Calculated properties

bare β-Si3N4 (0001) surface, surface Si atom (bonded to 3 N, and to C of the adsorbate; 0.2 Å below the adsorbate-free surface's top heavy atom; one of 3 alike) beside reacted AlEt3 (split into Al (on N) and 3 × C2H5 (on Si)), coverage 0.67 per nm²; r²SCAN on r²SCAN+rVV10 geometries (remark: the surface is metastable, as it has a lower form; other products may be lower); ground-state QTAIM charge of Si 2.96 e; final-state partial charge on Si from Bader analysis, including the charge of the core hole 2.52 e; difference between the highest and lowest initial-state Si 2p3/2 shifts of like atoms 0.10 eV
w-aluminum nitride, Ga_Al–Y_Al pair, charge +1, spin 1/2, about C1 symmetry, nucleus: N with 4 Al at 1.85 to 1.91 Å, 2.79 Å from the atom with the most spin; HSE06; principal component of A(¹⁴N) with the smallest absolute value -0.89 MHz; intermediate-magnitude principal value of the ¹⁴N hyperfine tensor -0.91 MHz; principal ¹⁴N hyperfine coupling constant of largest magnitude 10.4 MHz; core-polarization contribution to the ¹⁴N isotropic hyperfine coupling constant -3.64 MHz
anatase TiO2(001) without adsorbates, etch step CF4(g) → CF3 (on 1 O and 1 Ti) + F (on 1 Ti), with the surface's Ti-O parted (CF4 breaking its C-F bond), 1.28 nm² cell; HSE06-D3(BJ)//r²SCAN+rVV10 (remark: not checked against measurements; the surface is metastable, as it has a lower form); pre-reaction adsorption energy, negative for a bound state -0.18 eV; energy change from the separated reactants to the product -2.61 eV
monoclinic HfO2 (P21/c), Lu on Hf's site next to a vacancy of O, charge 0, spin 1/2, on the O site with 3 Hf at a mean 2.08 Å, about C1 symmetry, nucleus: Hf with 6 O at 2.03 to 2.22 Å, with the most spin; r²SCAN on HSE06 geometries; integrated spin magnetization in the atom's Voronoi volume 0.289 electrons
diamond-cubic germanium (Fd-3m), Si_Ge–Li_i pair, at the measured lattice, charge +1; r2SCAN (remark: such values missed their lab check; one k-point can split like atoms by about 0.3 eV); Ge 2p core-electron binding energy shift ΔCEBE referenced to defect-free bulk (initial-state model, mean of 2 atoms at a distance of 2.0 Å from the defect centre) 0.34 eV; Ge 2p core-electron binding energy shift ΔCEBE referenced to defect-free bulk (initial-state model, mean of 4 atoms at a distance of 3.2 Å from the defect centre) 0.33 eV; Ge 2p core-electron binding energy shift ΔCEBE referenced to defect-free bulk (initial-state model, mean of 2 atoms at a distance of 3.4 Å from the defect centre) 0.16 eV; Ge 2p core-electron binding energy shift ΔCEBE referenced to defect-free bulk (initial-state model, mean of 2 atoms at a distance of 3.5 Å from the defect centre) 0.35 eV; Ge 2p binding energy shift relative to defect-free bulk in the initial-state approximation (single atom 4.3 Å from the defect centre) 0.31 eV; Ge 2p core-electron binding energy shift ΔCEBE referenced to defect-free bulk (initial-state model, mean of 3 atoms at a distance of 5.1 Å from the defect centre) 0.16 eV
amorphous oxide with a metal composition of In:Ga:Zn = 2:1:2, O atom (bonded to 3 In and 1 Zn; 2.99 Å from the defect) at interstitial H (charge -1; as H on metal; nearest metals In at 1.8 Å, Zn at 1.9 Å, Ga at 2.7 Å, Zn at 2.8 Å and In at 3.6 Å); r2SCAN (remark: such values missed their lab check; a learned potential made the glass; usually not the lowest form at this charge; includes a lasting rearrangement of the glass); C_Q(¹⁷O) 4.40 MHz; quadrupolar asymmetry parameter ηQ 0.27
protolytic elimination of HCl from RuCl4 + N2H4 to form Ru(NH2NH)Cl3 in the gas phase; ωB97X-D3(BJ) (remark: a ground state's spin is unsure); ΔS_act at 298 K and 1 bar (triplet PES, separated reactants as reference) -161.7 J/(mol K); zero-point vibrational energy (ZPVE) contribution to the enthalpy of activation from the isolated reactants on the triplet surface -5.0 kJ/mol
the aqueous cleavage of the Si-O bond of Si(OSiH3)(CH3)2-OSiH3 (a cluster model of a low-k organosilicate) by two HF, 3 further explicit waters, etchant at 1 mol/L, its parts already together, direct path with no adduct; ωB97M-V/C-PCM//B3LYP-D4 (remark: this method missed its lab check; the change with temperature is unreliable); log10 k (Eyring, per bond, k in s⁻¹, 80 °C, 1 M preassociated etchant) -2.0
glassy Ga2O3, Ga atom (bonded to 4 O; 2.49 Å from the defect) at an O vacancy (charge +2; the missing O was bonded to 3 Ga; nearest metals Ga at 1.8 Å, Ga at 2.5 Å, Ga at 2.5 Å, Ga at 2.5 Å and Ga at 3.1 Å); r2SCAN (remark: such values missed their lab check; a learned potential made the glass; includes a lasting rearrangement of the glass); quadrupole interaction constant C_Q of the ⁷¹Ga nucleus -13.7 MHz; quadrupolar asymmetry parameter ηQ 0.76
SiO2 layer on Si(001), Si dangling bond (backed by three Si, a centre of the Pb family) near the interface, 0.9 Å into the Si from interface 1, total charge -1, reaction: Si-H + H in a bond of the channel → bare Si + H2; r2SCAN (remark: one path at one site in one model; the bonds that change differ from those named; the reactants have a lower arrangement; the same calculation in HSE06 missed its lab check); forward barrier height 0.31 eV; reaction energy -0.21 eV
gaseous HF, name: hydrogen fluoride; G0W0@ωB97X-D3(BJ)//ωB97X-D3(BJ) (remark: not checked against measurements); negative of the energy of occupied level 3 relative to vacuum, counted from the highest, degenerate levels grouped 38.7 eV
elementary step Ni(CH2CHCH2)* + * → Ni* + CH2CHCH2* on Ni(111); RPBE//rev-vdW-DF2 (remark: this method puts whole depositions too far uphill); reaction energy with each species adsorbed separately 0.72 eV
monoclinic zirconia, La_Zr–H_i pair, charge 0, atom: O with 2 Zr at 1.99 to 2.10 Å and 1 La at 2.25 Å, 2.3 Å from the defect; PBEsol ΔSCF on r²SCAN geometries (remark: such values missed their lab check); O 1s binding energy shift with respect to the corresponding site in the pristine bulk -0.32 eV; ΔEB(O 1s) relative to the perfect-crystal O site average -0.54 eV
elementary reaction SiH2I2* → SiH2I* + I* on Si-terminated WSi2(112) (tetragonal phase) at a preadsorbed Si coverage of 14.5 nm⁻², 1.24 nm² cell; RPBE//rev-vdW-DF2 (remark: an adsorbed state may be short-lived; the barrier may be far too high, as the path may not begin at the reactant's lowest pose; the search may have missed a lower arrangement of the layer); Ea,rev (from separately adsorbed products) 1.39 eV
wurtzite gallium nitride, Al_Ga–N_i pair, charge +3, atom: Al with 5 N at 1.86 to 2.19 Å and 3 Ga at 2.68 Å, part of the defect; r2SCAN; Al Bader charge q (ground state) 2.44 e
reaction Rh(EtCp)(chd)* → Rh(cyclo[CH2CHCHCHCHCH])(EtCp)* + H* on Rh(111) precovered with 10.2 H per nm², 1.57 nm² cell, chd: 1,3-cyclohexadiene; rev-vdW-DF2; r(C···H) of the scissile bond in the transition structure 1.51 Å; magnitude of the TS imaginary frequency with the slab atoms held fixed 862 cm⁻¹; transition-state net Bader charge of the adsorbate 0.20 e; ZPVE correction to the forward barrier height -0.16 eV